{"formula": "gaseous TaF3Cl2⁺", "case": "doublet, cation of: dichlorotrifluorotantalum", "xc": "ωB97X-D3(BJ)", "shortest Ta-F distance (center to ligand) [Å]": 1.808, "longest Ta-F distance (center to ligand) [Å]": 1.821, "shortest Ta-Cl distance (center to ligand) [Å]": 2.364, "longest Ta-Cl distance (center to ligand) [Å]": 2.413, "Cl-Ta-Cl angle [degrees]": 65, "smallest Cl-Ta-F angle [degrees]": 88}
{"formula": "gaseous TaF5(PH3)⁺", "case": "doublet, in loosely held pieces, cation of: pentafluoro(phosphine)tantalum", "xc": "ωB97X-D3(BJ)", "shortest Ta-F distance [Å]": 1.836, "Ta-P distance [Å]": 4.249}
{"formula": "gaseous TaF3(OH)2", "xc": "PBE0-D3(BJ)", "shortest Ta-F distance (centre to ligand) [Å]": 1.860, "longest Ta-F distance (centre to ligand) [Å]": 1.885, "Ta-O distance (centre to ligand) [Å]": 1.880, "intrinsic atomic orbital charge on the central Ta [e]": 2.13, "Bader charge on the central Ta [e]": 3.17}
{"formula": "gaseous TaF5(PMe3)⁺", "case": "doublet, in loosely held pieces, cation of: pentafluoro(trimethylphosphine)tantalum", "xc": "ωB97X-D3(BJ)", "shortest Ta-F distance [Å]": 1.841, "Ta-P distance [Å]": 5.094}
{"formula": "gaseous TaF4Cl⁺", "case": "doublet, cation of: chlorotetrafluorotantalum", "xc": "ωB97X-D3(BJ)", "shortest Ta-F distance (center to ligand) [Å]": 1.808, "longest Ta-F distance (center to ligand) [Å]": 1.824, "Ta-Cl distance [Å]": 2.733, "smallest Cl-Ta-F angle [degrees]": 75, "largest Cl-Ta-F angle [degrees]": 176, "smallest F-Ta-F angle [degrees]": 100}
{"formula": "gaseous TaF3Cl2", "xc": "PBE0-D3(BJ)", "shortest Ta-F distance (centre to ligand) [Å]": 1.840, "longest Ta-F distance (centre to ligand) [Å]": 1.871, "Ta-Cl distance (centre to ligand) [Å]": 2.264, "intrinsic atomic orbital charge on the central Ta [e]": 1.87, "Bader charge on the central Ta [e]": 2.99}